Simulation summary

When Na2Ag3Cl5 (space group C2/m, No. 12) is calculated with DFT (PBEsol), the enthalpy of formation is -1.0 eV/atom.
When alpha-Sr2VO4 (space group I4/mmm) is calculated with DFT (PBEsol), the enthalpy of formation is -2.9 eV/atom.
We ran r2SCAN meta-GGA on Si2CGe (space group R3m, No. 160) and found that its enthalpy of formation is 0.3 eV/atom.
We ran PET-OMat-S (machine-learned potential) on a 2D form of LaCI (space group C2/m, No. 12) (1 layer) (remark: doubtful: it includes the strain energy of another functional's geometry) and found that its enthalpy of formation is -1.0 eV/atom.
We ran DFT (PBE) on Nb2AsP (space group Imm2, No. 44) and found that its enthalpy of formation is -0.9 eV/atom.
We ran DFT (PBE) on WMo (space group Cmmm, No. 65) (remark: doubtful: it includes the strain energy of another functional's geometry) and found that its enthalpy of formation is 0.0 eV/atom.
We ran PET-OMat-S+D3(BJ) (machine-learned potential) on K8Ag2Au2Bi3Sb (space group Cm, No. 8) and found that its enthalpy of formation is -0.4 eV/atom.
We ran DFT-LDA on BaAg2TiS4 (space group I222, No. 23) and found that its enthalpy of formation is -1.2 eV/atom.
We ran DFT (PBEsol) on Ti4Al3Si4Ge (space group C2) and found that its enthalpy of formation is -0.5 eV/atom.
We ran MACE-MPA-0+D3(BJ) (machine-learned potential) on TaAs2 (space group C2/m) and found that its enthalpy of formation is -0.5 eV/atom.
We ran DFT (PBE) on zirconium germanate (ZrGeO4) (space group I41/a, No. 88) (remark: doubtful: it includes the strain energy of another functional's geometry) and found that its enthalpy of formation is -2.5 eV/atom.
We ran PET-MAD-S 1.6 (machine-learned potential) on W2Mo (space group Cmmm, No. 65) and found that its enthalpy of formation is 0.0 eV/atom.
We ran DFT (PBE) on Ca2Mg4AsN3 (space group Cm, No. 8) and found that its enthalpy of formation is -0.7 eV/atom.
When SnSi5C3Ge3 (space group Cm, No. 8) is calculated with DFT (PBE), the enthalpy of formation is 0.3 eV/atom.
We ran SevenNet-l3i5 (machine-learned potential) on FeYAsS (space group P4/nmm) (remark: doubtful: it relaxed to a cell whose proportions differ from the given one's by over 8%) and found that its enthalpy of formation is -0.6 eV/atom.
When Sr5Ca3 (space group I4/mmm, No. 139) is calculated with SevenNet-l3i5 (machine-learned potential), the enthalpy of formation is 0.0 eV/atom.
We ran PBE+D3 on LiSrB3S6 (space group Cc, No. 9) and found that its enthalpy of formation is -1.0 eV/atom.
When PbSbS2Br (space group C2/m, No. 12) is calculated with LAK (remark: doubtful: it includes the strain energy of another functional's geometry), the enthalpy of formation is -0.7 eV/atom.
We ran MACE-MPA-0 (machine-learned potential) on Zn3Pb (space group Pm-3m) and found that its enthalpy of formation is 0.2 eV/atom.
We ran DFT (PBEsol) on TiGeO4 (space group P21/c) and found that its enthalpy of formation is -2.4 eV/atom.
We ran r2SCAN+D3(BJ) on TaVO5 (space group P2/m, No. 10) (remark: doubtful: it relaxed to a cell whose proportions differ from the given one's by over 8%) and found that its enthalpy of formation is -2.6 eV/atom.
We ran DFT (PBEsol) on InAl3Ga2N6 (space group Cm, No. 8) and found that its enthalpy of formation is -0.9 eV/atom.
When PdNiGe2 (space group Pmn21) is calculated with DFT (PBEsol) (remark: doubtful: it includes the strain energy of another functional's geometry), the enthalpy of formation is -0.4 eV/atom.
We ran MACE-MPA-0 (machine-learned potential) on CaEu (space group P-6m2, No. 187) and found that its enthalpy of formation is 0.0 eV/atom.
When zirconium diarsenide (ZrAs2) (space group Pnma, No. 62) is calculated with DFT (PBE) (remark: doubtful: it includes the strain energy of another functional's geometry), the enthalpy of formation is -0.8 eV/atom.
When HfZrN (space group Pmn21, No. 31) is calculated with r2SCAN meta-GGA (remark: doubtful: it includes the strain energy of another functional's geometry), the enthalpy of formation is -1.4 eV/atom.
When chalcopyrite copper gallium diselenide is calculated with MACE-MPA-0 (machine-learned potential), the enthalpy of formation is -0.5 eV/atom. Experimentally, it has a formation enthalpy of -316.6 kJ/mol, or -0.8203 eV/atom.
We ran PBE+D3 on Bi4SeS4Te (space group Cm) and found that its enthalpy of formation is -0.3 eV/atom.
We ran r2SCAN+D3(BJ) on GaTeCl (space group Pnnm, No. 58) and found that its enthalpy of formation is -0.9 eV/atom.
We ran PET-OMat-S (machine-learned potential) on BaPbV2Se6 (space group P-6m2, No. 187) and found that its enthalpy of formation is -0.8 eV/atom.
When TaNbWS6 (space group Cm, No. 8) is calculated with r2SCAN+D3(BJ)-ATM (remark: doubtful: it includes the strain energy of another functional's geometry), the enthalpy of formation is -1.2 eV/atom.
When a sheet of InGaS2 (space group P-3m1) (1 layer) is calculated with SevenNet-0 (machine-learned potential) (remark: doubtful: it includes the strain energy of another functional's geometry), the enthalpy of formation is -0.6 eV/atom.